First-principles data

Crystal & Symmetry & Case & Theory & Remark & Electron effective mass m* [m0] & lab value \\
\hline
barium aluminum tantalate & No. 123 & +5.4% shear strain between [100] and [001] & DFT (r2SCAN) & doubtful & 0.44 & - \\
1T-HfS2 & P-3m1 & +2% uniaxial strain along [1-100], other dimensions held & PBE+D3(BJ) & doubtful & 0.57 & - \\
15R-carborundum & - & -1% biaxial strain in the (0001) plane & mBJ & - & 0.39 & unstrained SiC (15R, R3m): electron mass = 1 m_e \\
Na2Zn3Te4 & P-43m & +1% biaxial strain in the (111) plane, other dimensions held & DFT (LDA) & - & 0.09 & - \\
ordered PbHgS$_{1.75}$Se$_{0.25}$ & No. 8 & - & DFT (PBE) & doubtful & 0.35 & - \\
thortveitite-type Mg2As2O7 & C2/m & +2% uniaxial strain along [100] & DFT (PBE) & - & 0.39 & - \\
ZrMg$_{4}$SiO$_{8}$ & No. 12 & - & DFT (r2SCAN) & - & 0.50 & - \\
ordered MoTe$_{0.5}$S$_{1.5}$ & No. 8 & +2% uniaxial strain along [001] & DFT (LDA) & - & 0.60 & - \\